With optB88-vdW, we obtain for CS2 in P42/mnm a bulk modulus B0 of 7 GPa. Calculations on IrNiZn6 in Pmm2, no. 25 with DFT-r2SCAN yield a bulk modulus B0 of 144 GPa. With CHGNet 0.3.0 (machine-learned potential), we obtain for MgCoNi3O8 in R-3m, no. 166 a bulk modulus B0 of 75 GPa. With DFT-r2SCAN, we obtain for WCrPt2 in Cmmm, no. 65 (remark: not the ground state) a bulk modulus B0 of 233 GPa. With PET-MAD-S 1.6 (machine-learned potential), we obtain for MgPd5Al2 in I4/mmm, no. 139 a bulk modulus B0 of 124 GPa. With PET-OMAD-S (machine-learned potential), we obtain for ScAuCd in P4/mmm, no. 123 a bulk modulus B0 of 94 GPa. Calculations on ordered Cd0.875Hg0.125Se0.875Te0.125 in P3m1, no. 156 with Stillinger-Weber (force field) yield a bulk modulus B0 of 51 GPa. With MACE-MPA-0 (machine-learned potential), we obtain for NbWRuNi5 in Pmm2, no. 25 a bulk modulus B0 of 227 GPa. With Stillinger-Weber (force field), we obtain for Cd3Zn5S6Te2 in P3m1 a bulk modulus B0 of 86 GPa. Calculations on delta-hafnium(III) nitride with DFT-HSE06 yield a bulk modulus B0 of 287 GPa. As measured, HfN (Fm-3m) has a bulk modulus of 306 GPa (rock salt). With DFT-r2SCAN, we obtain for Sc4TiAsTe2 in P2/m, no. 10 (remark: not the ground state) a bulk modulus B0 of 59 GPa. With rVV10, we obtain for C17H10N5O8Se4 in P-1 (on the lattice of C17H10N5O8S4) a bulk modulus B0 of 19 GPa.